Calculated properties

| Crystal | System | Method | Remark | Binding energy E_b of the hafnium 4f7/2 level with respect to the vacuum level of the surface without adsorbates (calibrated to one measured line) [eV] |
|---|---|---|---|---|
| clean monoclinic HfO2(-111) slab | surface Hf atom (bonded to 6 O, and to I of the adsorbate; 1.4 Å below the adsorbate-free surface's top heavy atom; one of 4 alike) beside intact adsorbed HfI4, 0.76 nm⁻² coverage | PBEsol ΔSCF on r2SCAN+rVV10 geometries | its lab check passed, but had no case like this; its calibration, in a metal, may not carry over; less sure for a transition metal in a compound | 21.07 |
| amorphous Ta2O5 surface at a coverage of 4.7 OH per nm² | Hf atom (in C6H17HfN2O; bonded to 2 N and O, and to 2 O of the surface) of the adsorbed product of the step O-Hf(NEtMe)3* + H2O → O-Hf(NEtMe)2(OH)* + HNEtMe (earlier: Hf(NEtMe)4 binds at O-H and loses NEtMe as HNEtMe), 0.79 nm⁻² coverage | r2SCAN ΔSCF on r2SCAN+rVV10 geometries | its lab check passed, but had no case like this; one small patch, and a learned potential made the glass; the surface is metastable, as it has a lower form; its calibration, in a metal, may not carry over; the product may have lower forms; less sure for a transition metal in a compound | 20.44 |
| hydroxylated (111)-oriented slab of bixbyite In2O3 with 3.4 bridged OH groups per nm² | Hf atom (in C12H33HfN4; bonded to 4 N, and to O of the surface) of reacted Hf(NEtMe)4 (turned into C12H33HfN4 (with H from the slab, on O)), 0.56 nm⁻² coverage | PBEsol ΔSCF on r2SCAN+rVV10 geometries | its lab check passed, but had no case like this; its calibration, in a metal, may not carry over; other products may be lower; less sure for a transition metal in a compound | 20.03 |
| AlN(10-10) with one OH on each surface Al atom and one H on each surface N atom | Hf atom (bonded to 4 N, and to O of the surface) of intact adsorbed Hf(NMe2)4, 1.08 nm⁻² coverage | HSE06 ΔSCF on r2SCAN+rVV10 geometries | its lab check passed, but had no case like this; the surface is metastable, as it has a lower form; its calibration, in a metal, may not carry over; at best metastable, as a reacted form is lower; less sure for a transition metal in a compound | 19.44 |
| surface-hydroxylated m-ZrO2(-111) (4.5 OH_br/nm²) | Hf atom (in Cl2Hf; bonded to 2 Cl, and to 4 O of the surface) of the adsorbed product of the step O-H* + O-HfCl3* → (O)2HfCl2* + HCl (earlier: HfCl4 binds at O-H and loses Cl as HCl), 0.75 nm⁻² coverage | HSE06 ΔSCF on r2SCAN+rVV10 geometries | its lab check passed, but had no case like this; its calibration, in a metal, may not carry over; the product may have lower forms; less sure for a transition metal in a compound | 20.43 |
| Ge(100)-(2×1) with two H atoms per dimer, one at each end | Hf atom (bonded to 4 Cl and H) of intact adsorbed HfCl4, 0.78 nm⁻² coverage | HSE06 ΔSCF on r2SCAN+rVV10 geometries | its lab check passed, but had no case like this; its calibration, in a metal, may not carry over; less sure, as electrons probably drifted into a level that the hole pulls down; less sure for a transition metal in a compound | 22.30 |